Calculations on Sn3S3Se2Te (R3) with optB88-vdW yield a mean electron effective mass of 0.28 electron masses.
Calculations on tetragonal Cs2SrCdBi2 (P-4m2, No. 115) with TASK yield a mean electron effective mass of 0.19 electron masses.
With GGA-PBEsol, we obtain for rhombohedral PbMgS2 (R-3m, No. 166) a theoretical band gap of 0.72 eV.
Calculations on MgAuAs (P63mc) with PET-MAD-S 1.6 (machine-learned potential) (remark: without LO-TO splitting) yield a highest zone-center phonon frequency of 221 cm⁻¹.
With GGA-PBEsol, we obtain for tetragonal LaPtN (P42/mmc, No. 131) a formation energy of -0.95 eV per atom.
Calculations on trigonal ScInGaN3 (P3m1, No. 156) with GGA-PBEsol yield a lowest optical phonon at the zone centre (negative if imaginary) of 109.8 cm⁻¹, a mean electronic relative permittivity of 9.524 and a long-wavelength refractive index (mean over directions) of 3.086.
Calculations on trigonal GaSnO3 (P-31m, No. 162) with DD-RSH-CAM yield a theoretical smallest direct gap of 3.744 eV.
Calculations on cubic NiV (Pm-3m, No. 221) (fixed MoV cell) with PET-OMat-S (machine-learned potential) (remark: without LO-TO splitting) yield a highest zone-center phonon frequency of 99 cm⁻¹.